DFT results

When GeW₂O₇ in P1̄ is calculated with r2SCAN, the E_f is -2.06 eV/atom.
We ran r2SCAN+rVV10 on Cu₂Hg₂SnO₅ in P1 and found that its E_f is -0.93 eV/atom.
When LiMnTe₂ in P3̄1m is calculated with r2SCAN, the E_f is -0.68 eV/atom.
When V₂MoO₈ in C2/m is calculated with r2SCAN, the E_f is -2.25 eV/atom.
We ran r2SCAN+rVV10 on ZnBe₂Se₃ in Cmc2₁ and found that its E_f is -0.89 eV/atom.
When Mn₄AsPo₂ in I4/mmm is calculated with r2SCAN, the E_f is -0.31 eV/atom.
When NiRh2Sb3 in P63/mmc is calculated with r2SCAN+rVV10, the E_f is -0.44 eV/atom.
When Hf₂B in C2/m is calculated with r2SCAN, the E_f is -0.53 eV/atom.
We ran r2SCAN+U on copper(I) fluoride in Pnma and found that its E_f is -1.21 eV/atom.
We ran r2SCAN+rVV10 on Li₈AsCl₅ in P6̄m2 and found that its E_f is -1.69 eV/atom.
When W₅Si in P4/nmm is calculated with r2SCAN, the E_f is -0.08 eV/atom.
When Sr3WCr2MnCu2 in P-3m1 is calculated with r2SCAN, the E_f is 0.05 eV/atom.
We ran r2SCAN+rVV10 on Sc₅Sb₃Te₁₂ in C2/m (nonmagnetic calculation) and found that its E_f is -0.92 eV/atom.
We ran r2SCAN on CoGaAl₂ in P6₃cm and found that its E_f is -0.27 eV/atom.
When GeW2O6 in P21/c is calculated with r2SCAN+rVV10, the E_f is -2.05 eV/atom.
When SrAgAuGe in Pmm2 is calculated with r2SCAN, the E_f is -0.54 eV/atom.
When Ti₂Zn₃Sn in I4₁md is calculated with r2SCAN, the E_f is -0.26 eV/atom.
We ran r2SCAN on ScFe in Pmc21 and found that its E_f is -0.09 eV/atom.
When Ca₂Ga₂O₅ in Ima2 is calculated with r2SCANh, the E_f is -2.65 eV/atom.
We ran r2SCAN on Co₇Ge₃ in C2/m and found that its E_f is 0.01 eV/atom.
When CaMnO(SeO3) in C2 is calculated with r2SCAN+U, the E_f is -2.02 eV/atom.
When BiNbO4 in Cmc21 is calculated with SCAN, the E_f is -2.08 eV/atom.
When Zn₃Sn₃P₄ in P1̄ is calculated with r2SCAN+rVV10, the E_f is -0.20 eV/atom.
When Ta₃O in R3̄c is calculated with r2SCAN, the E_f is -0.89 eV/atom.
We ran r2SCAN+rVV10 on LaGeO₂(PO₄) in P2₁/c and found that its E_f is -2.79 eV/atom.
We ran r2SCAN on CoTi₂WN₅ in C2/m and found that its E_f is -0.94 eV/atom.
When La₃NiAlS₇ in P6₃ is calculated with r2SCAN, the E_f is -1.96 eV/atom.
We ran r2SCAN on Ba₅TbTe₃ in P6₃/mmc and found that its E_f is -1.11 eV/atom.
We ran r2SCAN on TaVRu₂ in Fm3̄m and found that its E_f is -0.35 eV/atom.
We ran r2SCAN+U+rVV10 on AuCrF₇ in P2₁ and found that its E_f is -1.91 eV/atom.
We ran r2SCAN on Ba₅CuC₂O₂ in C2/m and found that its E_f is -1.09 eV/atom.
When MoAl₄C₃ in R3m is calculated with r2SCAN, the E_f is -0.11 eV/atom.